DFT results

- amorphous In-Ga-Zn-O (In:Ga:Zn = 3:2:1), In atom (with a share of the trapped electrons; neighbours O at 2.13, 2.19, 2.21, 2.28 and 2.41 Å; nearest metal Ga at 2.63 Å; 1.92 Å from the defect) at an O vacancy (charge 0; the missing O was bonded to 1 In and 2 Ga; nearest metals Ga at 1.5 Å, In at 1.9 Å, Ga at 2.2 Å, Ga at 3.4 Å and Ga at 3.5 Å): DFT-r2SCAN (remark: not checked against measurements; a learned potential made the glass; with the core hole its sign may differ) In 1s binding energy shift in the initial-state approximation, relative to the In mean in the pristine film 0.02 eV, ΔEB(In 1s, initial state) with respect to the same site in the defect-free cell 0.35 eV
- amorphous In-Ga-Zn-O (In:Ga:Zn = 10:1:1), In atom (bonded to 4 O; to 5 O without the defect; 2.34 Å from the defect) at an O vacancy (charge +2; the missing O was bonded to 4 In; nearest metals In at 2.0 Å, In at 2.2 Å, In at 2.3 Å, In at 2.3 Å and Ga at 3.4 Å): DFT-r2SCAN (remark: not checked against measurements; a learned potential made the glass; without the cell's charged background, about 0.2 eV higher per unit of positive charge; with the core hole its sign may differ) In 1s binding energy shift in the initial-state approximation, relative to the In mean in the pristine film 0.22 eV, ΔEB(In 1s, initial state) with respect to the same site in the defect-free cell 0.11 eV
- amorphous In-Ga-Zn-O (In:Ga:Zn = 5:1:6), In atom (neighbours O at 2.08, 2.13, 2.15, 2.25, 2.25 and 2.35 Å; nearest metal Zn at 2.99 Å), defect-free, melt-quenched sample 7: DFT-r2SCAN (remark: not checked against measurements; a learned potential made the glass) In 1s binding energy shift in the initial-state approximation, relative to the In mean in the pristine film -0.05 eV
- indium zinc oxide (amorphous, 5 In per 1 Zn), In atom (bonded to 6 O; 2.73 Å from the defect) at interstitial H (charge -1; as a hydroxyl; nearest metals In at 2.6 Å, In at 2.7 Å, In at 2.7 Å, In at 3.0 Å and In at 3.1 Å): DFT-r2SCAN (remark: not checked against measurements; a learned potential made the glass; it may ionize in a larger cell; metals trap two of the electrons, and in HSE06 such forms are almost never as stable as charge +1; includes a lasting rearrangement of the glass; without the cell's charged background, about 0.2 eV higher per unit of positive charge; with the core hole its sign may differ) In 1s binding energy shift in the initial-state approximation, relative to the In mean in the pristine film -0.17 eV, ΔEB(In 1s, initial state) with respect to the same site in the defect-free cell -0.17 eV
- amorphous In2O3, In atom (bonded to 5 O; 3.03 Å from the defect) at an O vacancy (charge +2; the missing O was bonded to 3 In; nearest metals In at 2.3 Å, In at 2.3 Å, In at 2.6 Å, In at 3.0 Å and In at 3.5 Å): DFT-r2SCAN (remark: not checked against measurements; a learned potential made the glass; includes a lasting rearrangement of the glass; without the cell's charged background, about 0.2 eV higher per unit of positive charge; with the core hole its sign may differ) In 1s binding energy shift in the initial-state approximation, relative to the In mean in the pristine film 0.17 eV, ΔEB(In 1s, initial state) with respect to the same site in the defect-free cell -0.03 eV
- amorphous In-Ga-Zn-O (In:Ga:Zn = 2:3:1), In atom (bonded to 6 O; 3.60 Å from the defect) at an O vacancy (charge +2; the missing O was bonded to 2 In, 1 Ga and 1 Zn; nearest metals In at 2.1 Å, Ga at 2.2 Å, In at 2.3 Å, Zn at 2.6 Å and In at 3.2 Å): DFT-r2SCAN (remark: not checked against measurements; a learned potential made the glass; without the cell's charged background, about 0.2 eV higher per unit of positive charge; with the core hole its sign may differ) In 1s binding energy shift in the initial-state approximation, relative to the In mean in the pristine film -0.81 eV, ΔEB(In 1s, initial state) with respect to the same site in the defect-free cell 0.05 eV
- indium gallium oxide (amorphous, 2 In per 1 Ga), In atom (with a share of the trapped electrons; neighbours O at 2.15, 2.15, 2.23, 2.25 and 2.33 Å; nearest metal In at 3.07 Å; 2.63 Å from the defect) at interstitial H (charge -1; as a hydroxyl; nearest metals In at 2.6 Å, In at 2.6 Å, Ga at 2.8 Å, Ga at 2.9 Å and In at 2.9 Å): DFT-r2SCAN (remark: not checked against measurements; a learned potential made the glass; it may ionize in a larger cell; metals trap two of the electrons, and in HSE06 such forms are almost never as stable as charge +1; includes a lasting rearrangement of the glass; without the cell's charged background, about 0.2 eV higher per unit of positive charge; with the core hole its sign may differ) In 1s binding energy shift in the initial-state approximation, relative to the In mean in the pristine film 0.07 eV, ΔEB(In 1s, initial state) with respect to the same site in the defect-free cell 0.55 eV
- amorphous In-Ga-Zn oxide (In:Ga:Zn = 3:1:1), In atom (bonded to 5 O; to 6 O without the defect; 2.60 Å from the defect) at an O vacancy holding one H (charge +1; as H on metal; the missing O was bonded to 2 In and 1 Ga; nearest metals Ga at 1.8 Å, In at 2.1 Å, In at 2.6 Å, In at 3.2 Å and In at 3.7 Å): DFT-r2SCAN (remark: not checked against measurements; a learned potential made the glass; without the cell's charged background, about 0.2 eV higher per unit of positive charge; with the core hole its sign may differ) In 1s binding energy shift in the initial-state approximation, relative to the In mean in the pristine film 0.51 eV, ΔEB(In 1s, initial state) with respect to the same site in the defect-free cell 0.21 eV
- amorphous In-Ga oxide (In:Ga = 1:1), In atom (bonded to 6 O; to 5 O without the defect; 3.87 Å from the defect) at interstitial H (charge -1; as H on metal; nearest metals Ga at 1.8 Å, In at 1.9 Å, In at 3.0 Å, In at 3.6 Å and In at 3.7 Å): DFT-r2SCAN (remark: not checked against measurements; a learned potential made the glass; usually not the lowest form at this charge; includes a lasting rearrangement of the glass; without the cell's charged background, about 0.2 eV higher per unit of positive charge; with the core hole its sign may differ) In 1s binding energy shift in the initial-state approximation, relative to the In mean in the pristine film -0.45 eV, ΔEB(In 1s, initial state) with respect to the same site in the defect-free cell -0.44 eV
- amorphous In-Ga-Zn-O (In:Ga:Zn = 4:1:1), In atom (bonded to 6 O; to 5 O without the defect; 2.51 Å from the defect) at interstitial H (charge -1; as a hydroxyl; nearest metals In at 2.4 Å, Ga at 2.5 Å, In at 2.5 Å, In at 2.6 Å and Zn at 2.7 Å): DFT-r2SCAN (remark: not checked against measurements; a learned potential made the glass; it may ionize in a larger cell; metals trap two of the electrons, and in HSE06 such forms are almost never as stable as charge +1; includes a lasting rearrangement of the glass; without the cell's charged background, about 0.2 eV higher per unit of positive charge; with the core hole its sign may differ) In 1s binding energy shift in the initial-state approximation, relative to the In mean in the pristine film 0.13 eV, ΔEB(In 1s, initial state) with respect to the same site in the defect-free cell 0.10 eV
- amorphous In-Zn oxide (In:Zn = 2:1), In atom (bonded to 5 O; 3.40 Å from the defect) at interstitial H (charge +1; as a hydroxyl; nearest metals In at 2.7 Å, In at 2.8 Å, Zn at 2.8 Å, In at 2.9 Å and In at 3.1 Å): DFT-r2SCAN (remark: not checked against measurements; a learned potential made the glass; without the cell's charged background, about 0.2 eV higher per unit of positive charge; with the core hole its sign may differ) In 1s binding energy shift in the initial-state approximation, relative to the In mean in the pristine film 0.34 eV, ΔEB(In 1s, initial state) with respect to the same site in the defect-free cell 0.10 eV
- amorphous In-Ga-Zn-O (In:Ga:Zn = 2:1:2), In atom (bonded to 6 O; 2.61 Å from the defect) at interstitial H (charge -1; as a hydroxyl; nearest metals Zn at 2.6 Å, In at 2.6 Å, In at 2.9 Å, In at 2.9 Å and In at 3.0 Å): DFT-r2SCAN (remark: not checked against measurements; a learned potential made the glass; it may ionize in a larger cell; metals trap two of the electrons, and in HSE06 such forms are almost never as stable as charge +1; without the cell's charged background, about 0.2 eV higher per unit of positive charge; with the core hole its sign may differ) In 1s binding energy shift in the initial-state approximation, relative to the In mean in the pristine film -0.79 eV, ΔEB(In 1s, initial state) with respect to the same site in the defect-free cell -0.28 eV
- amorphous In-Ga-Zn-O (In:Ga:Zn = 2:1:1), In atom (bonded to 7 O; to 6 O without the defect; 2.98 Å from the defect) at an O vacancy with one H 2.1 Å away (charge -1; as H on metal; the missing O was bonded to 2 Ga and 1 Zn; the metals nearest to the vacant site are Ga at 1.6 Å, Zn at 1.9 Å, Ga at 1.9 Å, Ga at 2.7 Å and Zn at 3.4 Å): DFT-r2SCAN (remark: not checked against measurements; a learned potential made the glass; it may ionize in a larger cell; metals trap two of the electrons, and in HSE06 such forms are almost never as stable as charge +1; without the cell's charged background, about 0.2 eV higher per unit of positive charge; with the core hole its sign may differ) In 1s binding energy shift in the initial-state approximation, relative to the In mean in the pristine film 0.14 eV, ΔEB(In 1s, initial state) with respect to the same site in the defect-free cell 0.44 eV
- indium gallium oxide (amorphous, 1 In per 2 Ga), In atom (bonded to 5 O; to 6 O without the defect; 3.31 Å from the defect) at interstitial H (charge -1; as a hydroxyl; nearest metals Ga at 2.3 Å, Ga at 2.4 Å, Ga at 2.6 Å, Ga at 3.0 Å and In at 3.3 Å): DFT-r2SCAN (remark: not checked against measurements; a learned potential made the glass; metals trap two of the electrons, and in HSE06 such forms are almost never as stable as charge +1; without the cell's charged background, about 0.2 eV higher per unit of positive charge; with the core hole its sign may differ) In 1s binding energy shift in the initial-state approximation, relative to the In mean in the pristine film 0.35 eV, ΔEB(In 1s, initial state) with respect to the same site in the defect-free cell -0.02 eV
- amorphous In-Zn oxide (In:Zn = 1:1), In atom (bonded to 6 O; 2.59 Å from the defect) at an O vacancy holding two H (charge +2; as one H on metal and a hydroxyl; the missing O was bonded to 2 In and 2 Zn; nearest metals Zn at 1.9 Å, In at 2.1 Å, Zn at 2.6 Å, In at 3.0 Å and In at 3.6 Å): DFT-r2SCAN (remark: not checked against measurements; a learned potential made the glass; without the cell's charged background, about 0.2 eV higher per unit of positive charge; with the core hole its sign may differ) In 1s binding energy shift in the initial-state approximation, relative to the In mean in the pristine film 0.22 eV, ΔEB(In 1s, initial state) with respect to the same site in the defect-free cell -0.28 eV
- indium zinc oxide (amorphous, 1 In per 5 Zn), In atom (bonded to 6 O; 3.98 Å from the defect) at an O vacancy (charge +2; the missing O was bonded to 4 Zn; nearest metals Zn at 1.9 Å, Zn at 1.9 Å, Zn at 2.1 Å, Zn at 2.3 Å and Zn at 3.4 Å): DFT-r2SCAN (remark: not checked against measurements; a learned potential made the glass; includes a lasting rearrangement of the glass; without the cell's charged background, about 0.2 eV higher per unit of positive charge; with the core hole its sign may differ) In 1s binding energy shift in the initial-state approximation, relative to the In mean in the pristine film -0.67 eV, ΔEB(In 1s, initial state) with respect to the same site in the defect-free cell -0.13 eV
- amorphous In-Ga-Zn-O (In:Ga:Zn = 3:1:2), In atom (bonded to 5 O and 1 H; to 6 O without the defect; 1.97 Å from the defect) at an O vacancy holding one H (charge +1; as H on metal; the missing O was bonded to 3 In and 1 Ga; nearest metals Ga at 1.9 Å, In at 2.2 Å, In at 2.3 Å, In at 2.7 Å and Zn at 3.0 Å): DFT-r2SCAN (remark: not checked against measurements; a learned potential made the glass; without the cell's charged background, about 0.2 eV higher per unit of positive charge; with the core hole its sign may differ) In 1s binding energy shift in the initial-state approximation, relative to the In mean in the pristine film 0.10 eV, ΔEB(In 1s, initial state) with respect to the same site in the defect-free cell 0.31 eV